* cubic trinickel silicide (Pm-3m), lattice parameters set to Ni3Ge values: GGA-PBEsol Fermi-surface average of vF 1.623 10⁵ m/s, highest spin magnetic moment among all atomic sites 0.000 Bohr magnetons
* face-centered cubic elemental tin: PBEsol+SOC (remark: doubtful) Fermi-surface average of vF 14.56 10⁵ m/s